Simulation summary

| formula | space group | system | functional | result |
|---|---|---|---|---|
| AlOs3Si2 | P4/mmm, tetragonal | - | r²SCAN | density 14.05 g/cm³; energy above competing phases -1 meV/atom; cohesive energy 6.65 eV/atom; states at Fermi level 0.36 per eV per atom |
| BiPd2Ca2 | Immm, orthorhombic | neutral calcium vacancy, Ca-rich chemical potentials | r²SCAN | formation energy 2.77 eV |